Compound & Space group & System & Functional & Remark & Result \\
\hline
NbRhNi & Amm2 & (100) surface, 17.3 Å film & MS0 & - & DOS within ~0.2 eV of E$_F$ 0.630 states/eV per atom \\
TiSn$_3$SAsSe$_6$ & Cm, no. 8 & near configuration & rVV10 & doubtful: the reference from which the result counts may be unsound & E$_{int}$ of the pair (< 0 for attraction) -0.624 eV \\
ScAgTe$_2$ & R3m, no. 160 & neutral point defect $\mathrm{Sc_{Ag}}$, 28-atom supercell, referenced to the pure elements & r2SCAN+rVV10 & - & defect formation energy -0.8 eV \\
Ti$_2$Ir$_2$Au & P4/mbm, no. 127 & - & r²SCAN & - & DOS within ~0.4 eV of E$_F$ 0.555 states/eV per atom \\
TaPd$_9$Sb$_2$ & P4/mmm, no. 123 & - & r²SCAN & - & DOS within ~0.4 eV of E$_F$ 0.492 states/eV per atom \\
LaPd$_2$GeSb & Cmme, no. 67 & point defect $\mathrm{Pb_{Ge}}$, sublattice concentration 1/6 & vdW-DF-C09 & doubtful: it includes the strain energy of another functional's geometry & substitutional energy 1.1 eV \\
InGa$_2$AlP$_4$ & Pmm2, no. 25 & - & M08-SO & - & calculated largest spacing between adjacent energy levels near the Fermi level 3.822 eV; calculated highest occupied to lowest unoccupied eigenvalue gap 3.822 eV \\
Rh$_2$Pd$_7$ & P-31m, no. 162 & - & GGA-PBEsol & - & V/N 14 Å³/atom \\
Mn$_2$Ge (001) surface & I4/mmm, no. 139 & thickness t = 12.3 Å & r²SCAN & - & magnetic moment per atom 1.6 μ_B/atom \\
Zr$_2$TaGe$_2$ & P4/mbm, no. 127 & neutral point defect $\mathrm{V_{Ta}}$, 40 atoms per supercell & GGA-PBEsol & - & DOS within ~0.4 eV of E$_F$ 0.524 states/eV per atom \\
ε1-Cu$_3$Ge & Pmmn, no. 59 & - & r2SCAN+SOC & - & calculated band gap 0.0 eV \\
CaAuAl (100) surface & P4/nmm, no. 129 & thickness t = 15.0 Å & GGA-PBEsol & doubtful & DOS within ~0.2 eV of E$_F$ 0.596 states/eV per atom \\
Al$_4$HfZr$_2$C$_6$ & R3m, no. 160 & point defect $\mathrm{In_{Al}}$ (site 2 of 4), sublattice concentration 1/16 & optB88-vdW & - & DOS within ~0.4 eV of E$_F$ 0.146 states/eV per atom \\
L21 MnPd$_2$In (110) surface & - & thickness t = 6.7 Å & HSE & doubtful: it includes the strain energy of another functional's geometry & E$_{surf}$ 1.1 J/m^2 \\
Ta$_2$VFe & Fm-3m, no. 225 & - & PBEsol+DMFT & - & largest persistent d-electron local moment in the paramagnet 0.372 Bohr magnetons; largest instantaneous d-shell magnetic moment 1.830 Bohr magnetons; quasiparticle mass enhancement factor m*/m$_b$ 1.322 \\
La$_8$Sb$_5$S$_3$ & R-3m, no. 166 & - & r²SCAN & - & DOS within ~0.4 eV of E$_F$ 0.383 states/eV per atom; arithmetic mean of the Voigt and Reuss shear moduli 35.94 GPa; Young's modulus (Voigt–Reuss–Hill average) 90.53 GPa; C$_{11}$ 107.7 GPa; C$_{12}$ 34.03 GPa; C$_{13}$ 47.11 GPa \\